First-principles data

| Compound | Symmetry | Method | G-modulus [GPa] | Young's modulus (Y) [GPa] |
|---|---|---|---|---|
| orthorhombic AuPdV | Imm2 | r²SCAN | 59 | 157 |